DFT results

According to optB88-vdW//r2SCAN+rVV10, the reaction [C2H5O]* + Hf(OtBu)4 → OtBu* + [C2H5O]Hf(OtBu)3 (Hf(OtBu)4 = tetrakis(tert-butoxo)hafnium) at a full inhibitor layer of ethanol (bound by EtOH → C2H5O* + ½ H2; 6.7 per nm²), less one molecule per cell, on clean (110) surface of tungsten (cell footprint 1.48 nm²) (remark: not checked against measurements; from a constrained structure, not a true saddle; the reference layer relaxed to a lower form) has an energy of the transition state with respect to the separated reactants of 3.65 eV and an activation barrier from the adsorbed state of 4.85 eV.

At the optB88-vdW//r2SCAN+rVV10 level, the reaction SiH4 → SiH3* + H* on amorphous Al2O3 with 7.2 OH per nm² (1.11 nm² cell) (remark: r2SCAN+rVV10 missed its lab check on barriers; one patch of a glass that a learned potential made; the slab has a lower form) shows an energy of the transition state with respect to the separated reactants of 0.53 eV.

At the optB88-vdW//r2SCAN+rVV10 level, the reaction Ru(tmm)(CO)3 → Ru(tmm)(CO)2* + CO* (Ru(tmm)(CO)3 = tricarbonyl(trimethylenemethane)ruthenium) at a full inhibitor layer of butylphosphonic acid (bound by BuPO3H2 → PC4H10O3* + ½ H2; 5.6 per nm²) on bare TiN(100) (1.78 nm² cell) (remark: not checked against measurements; a surface atom is drawn up, over an unknown barrier; from a constrained structure, not a true saddle; its electronic state is in doubt) shows an energy of the transition state with respect to the separated reactants of 10.15 eV, an activation barrier from the adsorbed state of 10.62 eV and a ΔE_TS, inhibited minus uninhibited surface, each at its best site of 10.72 eV.

At the HSE06-D3(BJ)//r2SCAN+rVV10 level, the reaction O-H* + MoCl5 → O-MoCl4* + HCl on amorphous Ta2O5 surface with an OH density of 4.7 nm⁻² (cell footprint 1.27 nm²) (remark: r2SCAN+rVV10 missed its lab check on barriers; a higher saddle may lie on the way; one patch of a glass that a learned potential made; other bonds change too; the slab has a lower form) shows an energy of the transition state with respect to the separated reactants of -2.45 eV.

According to rev-vdW-DF2//r2SCAN+rVV10, the reaction [C6H4N3]* + HfCl4 → Cl* + [C6H4N3]HfCl3 at a full inhibitor layer of benzotriazole (bound by benzotriazole + OH* → C6H4N3* + H2O; 2.1 per nm²), less one molecule per cell, on amorphous SiO2 surface with an OH density of 4.1 nm⁻² (cell footprint 1.45 nm²) (remark: not checked against measurements; an unconfirmed saddle; one patch of a glass that a learned potential made; the reference layer relaxed to a lower form; the slab has a lower form) has an energy of the transition state with respect to the separated reactants of 0.50 eV and an activation barrier from the adsorbed state of 1.66 eV.

According to rev-vdW-DF2//r2SCAN+rVV10, the reaction Hf(OtBu)4 → Hf(OtBu)3* + OtBu* (Hf(OtBu)4 = tetrakis(tert-butoxo)hafnium) at a full inhibitor layer of (dimethylamino)trimethylsilane (bound by SiMe3(NMe2) → SiC5H14N* + ½ H2; 1.9 per nm²), less one molecule per cell, on clean (0001) surface of ruthenium (cell footprint 1.57 nm²) (remark: not checked against measurements; an unconfirmed saddle) has an energy of the transition state with respect to the separated reactants of 0.73 eV, an activation barrier from the adsorbed state of 1.70 eV and a ΔE_TS, inhibited minus uninhibited surface, each at its best site of 2.39 eV.

According to r2SCAN+rVV10, the reaction MoCp2H2 → C10H11Mo* + H* (by C-H scission; MoCp2H2 = bis(cyclopentadienyl)dihydridomolybdenum) at a full inhibitor layer of aniline (bound by aniline → C6H6N* + ½ H2; 2.6 per nm²) on clean (110) surface of molybdenum (cell footprint 1.54 nm²) (remark: not checked against measurements; from a constrained structure, not a true saddle; the true top may be higher) has an energy of the transition state with respect to the separated reactants of 1.71 eV, an activation barrier from the adsorbed state of 2.48 eV and a ΔE_TS, inhibited minus uninhibited surface, each at its best site of 4.81 eV.

At the r2SCAN+rVV10 level, the reaction Si-CH3 + HCl → Si-Cl + CH4 of one molecule with one Si-CH3 bond in organosilicate glass (SiCOH) with two methyl groups to three Si (modelled as Si27C18O45H54) (at one 1.85 Å bond picked as typical, with the attacked Si bonded to 3 O and 1 C, and the leaving C to 3 H and 1 Si at angles of 108°, 112° and 113° to the bond) (remark: barely checked against measurements; the glass is a bond-switching model; probably about 0.2 eV too low, to judge by coupled cluster on molecules) shows a reaction barrier measured from the free molecule and the empty glass of 1.60 eV and a ΔE‡ relative to the molecule's lowest minimum beside the bond of 2.00 eV.

According to r2SCAN on r2SCAN+rVV10 geometries, the reaction Si-F + NH3 → Si-NH2 + HF of one molecule with one Si-F bond in amorphous fluorinated silicon oxide (SiOF) with 7 at.% fluorine (simulation cell Si36F8O68) (one representative site, reacting bond 1.58 Å, attacked Si coordinated by F (1.58 Å) and 3 O (1.60, 1.61, 1.61 Å), leaving F by 1 Si) (remark: barely checked against measurements; the glass is a bond-switching model; probably about 0.2 eV too low, to judge by coupled cluster on molecules) has a reaction barrier measured from the free molecule and the empty glass of 1.08 eV and a ΔE‡ relative to the molecule's lowest minimum beside the bond of 1.24 eV.

According to RPBE//r2SCAN+rVV10, the ligand transfer F* + Al(CH3)3 → CH3* + AlF(CH3)2, which hands CH3 to a top Ga atom (originally bonded to 3 F and 2 O) on fluorinated β-Ga2O3(010) with 11.6×10¹⁴ F/cm² (simulation cell with a 1.37 nm² cross-section parallel to the surface) (remark: r2SCAN+rVV10 missed its lab check on barriers; the saddle may be that of another motion; the surface is metastable, as it has a lower form) has an E_TS − E_separated reactants of -1.05 eV, an energy barrier of the back reaction from the adsorbed products of 0.43 eV and an overall barrier including desorption (largest rise from any state to a later one) of 0.27 eV.

According to rev-vdW-DF2//r2SCAN+rVV10, the reaction [I]* + HfCl4 → Cl* + [I]HfCl3* at a full inhibitor layer of iodoethane (bound by EtI → C2H5* + I*; 1.7 per nm²), less one molecule per cell, on amorphous HfO2 surface with an OH density of 6.7 nm⁻² (cell footprint 1.19 nm²) (remark: not checked against measurements; one patch of a glass that a learned potential made) has an energy of the transition state with respect to the separated reactants of -0.19 eV, an activation barrier from the adsorbed state of 1.87 eV and a ΔE_rxn (separated reactants → separated products) of 0.16 eV.

According to r2SCAN on r2SCAN+rVV10 geometries, the reaction Si-OH + H2O → Si-OH + H2O of one molecule with one Si-OH bond in Si36O75H6 model of amorphous SiO2 with a 1:6 OH-to-Si ratio (attack at Si in 4-fold O coordination, leaving O attached to 1 H and 1 Si with a bond angle of 114°, at one 1.62 Å bond selected for a low-energy TS) (remark: barely checked against measurements; the glass is a bond-switching model; probably about 0.2 eV too low, to judge by coupled cluster on molecules; the highest of 2 saddles) has a reaction barrier measured from the free molecule and the empty glass of 0.82 eV and a ΔE‡ relative to the molecule's lowest minimum beside the bond of 1.48 eV.

At the HSE06-D3(BJ)//r2SCAN+rVV10 level, the reaction N-H* + RuCpEt(CO)2 → N-RuEt(CO)2* + CpH (RuCpEt(CO)2 = dicarbonyl(cyclopentadienyl)(ethyl)ruthenium) at a full inhibitor layer of acetic acid (bound by AcOH + NH2* → C2H3O2* + NH3; 4.3 per nm²), less one molecule per cell, on a-Si3N4 with an areal density of 4.3 per nm² for NH2 and 4.3 per nm² for NH (cell footprint 1.16 nm²) (remark: not checked against measurements; its edge-sharing tetrahedra may be unusually reactive; one patch of a glass that a learned potential made; the slab has a lower form) shows an energy of the transition state with respect to the separated reactants of 1.75 eV, an activation barrier from the adsorbed state of 2.61 eV, a ΔE_TS, inhibited minus uninhibited surface, each at its best site of 0.94 eV, a reaction energy to the adsorbed products, relative to the separated reactants of 1.17 eV and a ΔE_rxn (separated reactants → separated products) of 1.44 eV.

At the PBE0-D3(BJ) on r2SCAN+rVV10 geometries level, the reaction Si-Si + HF → Si-F + H-Si of one molecule with one Si-Si bond in amorphous hydrogenated silicon carbide (a-SiC:H) containing 42 at.% hydrogen (Si40C44H60 model) (at one 2.49 Å bond picked for a low product, with the attacked Si bonded to 1 H, 2 C and 1 Si, and the leaving Si to 3 C and 1 Si at angles of 98°, 107° and 135° to the bond) (remark: barely checked against measurements; the glass is a bond-switching model; probably about 0.2 eV too low, to judge by coupled cluster on molecules) shows a reaction barrier measured from the free molecule and the empty glass of 1.83 eV and a ΔE‡ relative to the molecule's lowest minimum beside the bond of 2.07 eV.

According to optB88-vdW//r2SCAN+rVV10, the reaction Ru(tmm)(CO)3 → Ru(tmm)(CO)2* + CO* (Ru(tmm)(CO)3 = tricarbonyl(trimethylenemethane)ruthenium) at a full inhibitor layer of aniline (bound by aniline → aniline*; 1.8 per nm²), less one molecule per cell, on clean (111) surface of platinum (cell footprint 1.67 nm²) (remark: not checked against measurements) has an energy of the transition state with respect to the separated reactants of -3.13 eV, an activation barrier from the adsorbed state of 0.28 eV, a ΔE_TS, inhibited minus uninhibited surface, each at its best site of -0.10 eV and a reaction energy to the adsorbed products, relative to the separated reactants of -3.52 eV.

At the rev-vdW-DF2 on r2SCAN+rVV10 geometries level, the reaction Si-C + H2 → Si-H + H-C of one molecule with one Si-C bond in Si36N22C28H54 model of a-SiCN:H at 39 at% H (single site chosen for a low-energy transition state: bond length 1.92 Å, Si under attack with 2 N and 2 C neighbors, departing C with 1 H and 3 Si neighbors and angles to the bond of 93°, 102° and 146°) (remark: barely checked against measurements; the glass is a bond-switching model; other bonds change too; probably about 0.2 eV too low, to judge by coupled cluster on molecules) shows a reaction barrier measured from the free molecule and the empty glass of 1.82 eV and a ΔE‡ relative to the molecule's lowest minimum beside the bond of 1.95 eV.

According to rev-vdW-DF2//r2SCAN+rVV10, the reaction HfCl4 → HfCl3* + Cl* at a full inhibitor layer of butanal (bound by butanal → C4H7O* + H*; 3.8 per nm²), less one molecule per cell, on bare C54-TiSi2(001) (1.57 nm² cell) (remark: not checked against measurements; other bonds change too; the inhibitors move aside, over an unknown barrier; the slab has a lower form) has an energy of the transition state with respect to the separated reactants of -1.96 eV, a ΔE_TS, inhibited minus uninhibited surface, each at its best site of 1.26 eV and a reaction energy to the adsorbed products, relative to the separated reactants of -1.99 eV.

At the rev-vdW-DF2 on r2SCAN+rVV10 geometries level, the reaction Al-N + H2 → Al-H + H-N of one molecule with one Al-N bond in amorphous AlN (at one 1.9 Å bond picked as typical, with the attacked Al bonded to 4 N, and the leaving N to 4 Al at angles of 112°, 116° and 121° to the bond) (remark: barely checked against measurements; a learned potential made the glass; probably about 0.2 eV too low, to judge by coupled cluster on molecules; the search is unsure in glasses with a metal; the attacked bond doesn't fully break) shows a reaction barrier measured from the free molecule and the empty glass of 2.39 eV and a ΔE‡ relative to the molecule's lowest minimum beside the bond of 1.19 eV.

According to optB88-vdW//r2SCAN+rVV10, the reaction Ru(tmm)(CO)3 → Ru(tmm)(CO)2* + CO* (Ru(tmm)(CO)3 = tricarbonyl(trimethylenemethane)ruthenium) at a full inhibitor layer of ethanol (bound by EtOH → C2H5O* + ½ H2; 4.7 per nm²) on clean (111) surface of copper (cell footprint 1.48 nm²) (remark: not checked against measurements; the inhibitors move aside, over an unknown barrier; the top may be a constrained point on the way into the layer) has an energy of the transition state with respect to the separated reactants of 1.09 eV, an activation barrier from the adsorbed state of 1.58 eV and a ΔE_TS, inhibited minus uninhibited surface, each at its best site of 1.13 eV.

At the rev-vdW-DF2 on r2SCAN+rVV10 geometries level, the reaction Hf-O + HF → Hf-F + H-O of one molecule with one Hf-O bond in amorphous Hf2Si2O5N2 (at one 1.89 Å bond picked as typical, with the attacked Hf bonded to 3 O and 2 N, and the leaving O to 1 Si and 1 Hf at an angle of 157° to the bond) (remark: barely checked against measurements; a learned potential made the glass; probably about 0.2 eV too low, to judge by coupled cluster on molecules; the search is unsure in glasses with a metal; the attacked bond doesn't fully break) shows a reaction barrier measured from the free molecule and the empty glass of 0.55 eV and a ΔE‡ relative to the molecule's lowest minimum beside the bond of 1.05 eV.

According to ωB97M-V//r2SCAN+rVV10 with a CCSD(T) cluster correction, the reaction Si-H* + SiCl4 → Si-Cl* + SiHCl3 on (110)-oriented silicon terminated with one hydrogen per topmost surface atom (cell footprint 1.25 nm²) (remark: r2SCAN+rVV10 missed its lab check on barriers) has an energy of the transition state with respect to the separated reactants of 1.83 eV.

According to RPBE//r2SCAN+rVV10, the reaction PH3(g) → PH2* + H* (dissociative adsorption; PH2 goes to the Si atom and H to the C atom) at the two atoms of one dimer (bare Si and bare C) on clean Si(001)-(2×1) (cell cross-section 2.36 nm² parallel to the surface) (remark: r2SCAN+rVV10 missed its lab check on barriers) has an E_TS − E(separated reactants) of 0.25 eV and a reverse barrier height E_b,rev of 2.16 eV.

According to r2SCAN+rVV10, the reaction Si-C + HF → Si-F + H-C of one molecule with one Si-C bond in organosilicate glass (SiCOH) with CH2 as a quarter of its bridges (modelled as Si32C16O48H32) (at one 1.86 Å bond picked as typical, with the attacked Si bonded to 2 O and 2 C, and the leaving C to 2 H and 2 Si at angles of 107°, 110° and 115° to the bond) (remark: barely checked against measurements; the glass is a bond-switching model; probably about 0.2 eV too low, to judge by coupled cluster on molecules) has a reaction barrier measured from the free molecule and the empty glass of 1.50 eV and a ΔE‡ relative to the molecule's lowest minimum beside the bond of 2.03 eV.

According to PBE0-D3(BJ) on r2SCAN+rVV10 geometries, the reaction Si-Si + H2O → Si-OH + H-Si of one molecule with one Si-Si bond in a-SiOₓ (x = 1.5, Si44O66 model) (selected typical bond: 2.33 Å, target Si coordination: 3 O and 1 Si, leaving Si coordination: 1 O and 3 Si, angles to the bond at the leaving atom: 104°, 108°, 114°) (remark: barely checked against measurements; the glass is a bond-switching model; other bonds change too; probably about 0.2 eV too low, to judge by coupled cluster on molecules; the highest of 2 saddles) has a reaction barrier measured from the free molecule and the empty glass of 2.22 eV and a ΔE‡ relative to the molecule's lowest minimum beside the bond of 2.57 eV.